DFT results

Task: estimate the r2SCAN+rVV10 result for V3OBr6 [C2/m].
Answer: magnetization M 0.00 μB/atom

Q: What does r2SCAN+rVV10 give for Pb3Bi2Se6 [R-3m]?
A: The magnetization M is 0.00 μB/atom.

Q: What does r²SCAN give for hexagonal NaBaNiH3 [No. 194]?
A: The magnetization M is 0.00 μB/atom.

Task: estimate the r2SCAN+rVV10 result for triclinic PbPdF8 [No. 2].
Answer: magnetization M 0.00 μB/atom

Task: estimate the r2SCAN+rVV10 result for B3PS2 [R3m].
Answer: magnetization M 0.00 μB/atom

Task: estimate the r²SCAN result for tetragonal Cu16Si11O24 [No. 81].
Answer: magnetization M 0.00 μB/atom

Q: What does r²SCAN give for tetragonal Bi2CdTa2O9 [No. 139]?
A: The magnetization M is 0.00 μB/atom.

Q: What does r2SCAN+rVV10 give for orthorhombic Sr4SbBr5 [No. 71]?
A: The magnetization M is 0.00 μB/atom.

Q: What does r²SCAN give for rhombohedral BiMg2InO6 [No. 146]?
A: The magnetization M is 0.00 μB/atom.

Task: estimate the r2SCAN+D3 result for rhombohedral Bi2Te3 [No. 166].
Answer: magnetization M 0.00 μB/atom

Task: estimate the r²SCAN result for trigonal NiRu2Be2Ge [No. 164].
Answer: magnetization M 0.00 μB/atom

Q: What does GGA-PBEsol give for cubic TcRuAl2 [No. 225]?
A: The magnetization M is 0.00 μB/atom.

Q: What does r2SCAN+rVV10 give for orthorhombic NaCuCO3 [No. 73]?
A: The magnetization M is 0.00 μB/atom.

Task: estimate the r2SCAN+rVV10 result for BaAl2TeI6 [P1].
Answer: magnetization M 0.00 μB/atom

Q: What does r2SCAN+rVV10 give for SnPSeS2 [Pc]?
A: The magnetization M is 0.00 μB/atom.

Task: estimate the r2SCAN+rVV10 result for tetragonal Li2PbBi2 [No. 107].
Answer: magnetization M 0.00 μB/atom

Q: What does HSE give for orthorhombic ordered Mg0.75Cd0.25O [No. 65]?
A: The magnetization M is 0.00 μB/atom.

Q: What does r²SCAN give for YInAl2 [P4/mmm]?
A: The magnetization M is 0.00 μB/atom.

Q: What does r²SCAN give for Li7Pt4SnSb3 [R3m]?
A: The magnetization M is 0.00 μB/atom.

Task: estimate the vdW-DF-cx result for monoclinic PbCdI4 [No. 10].
Answer: magnetization M 0.00 μB/atom

Q: What does r²SCAN give for spinel CdGa2O4 [Fd-3m]?
A: The magnetization M is 0.00 μB/atom.

Q: What does r²SCAN give for Nb2MoSi2 [C2/m]?
A: The magnetization M is 0.00 μB/atom.

Task: estimate the r²SCAN result for KCd4As3 [R-3m].
Answer: magnetization M 0.00 μB/atom

Q: What does GGA-PBEsol give for cubic SrIn6Al [No. 225]?
A: The magnetization M is 0.00 μB/atom.

Q: What does r²SCAN give for Mo2Cu3Ga8 [I-43d]?
A: The magnetization M is 0.00 μB/atom.

Q: What does r2SCAN+rVV10 give for NbO2Br [P21/m]?
A: The magnetization M is 0.00 μB/atom.

Q: What does r2SCAN+rVV10 give for triclinic RbAsSe2 [No. 2]?
A: The magnetization M is 0.00 μB/atom.

Task: estimate the r²SCAN result for rhombohedral BaPH [No. 160].
Answer: magnetization M 0.00 μB/atom

Task: estimate the r²SCAN result for trirutile MgSb2O6.
Answer: magnetization M 0.00 μB/atom

Q: What does GGA-PBEsol give for rhombohedral HoCuSnCl6 [No. 146] (remark: 4f moments left out)?
A: The magnetization M is 0.00 μB/atom.

Task: estimate the r²SCAN result for rhombohedral BiInO3 [No. 161].
Answer: magnetization M 0.00 μB/atom

Q: What does r²SCAN give for cubic Zr3TaCN3 [No. 221]?
A: The magnetization M is 0.00 μB/atom.